Computed values

Formula  Case  Functional  Remark  S (q = 0, from the q = +1 geometry)
α-quartz silicon(IV) oxide  substitutional germanium on the silicon site adjacent to sodium in an interstitial position (Ge$_\text{Si}$–Na$_\text{i}$), net spin 0 μB at charge +1 and 1 μB at charge 0, in a metastable form at charge +1  HSE06  one charge is never the lowest (negative U); one vibration describes it poorly; from an extrapolated curve; such values missed their lab check  81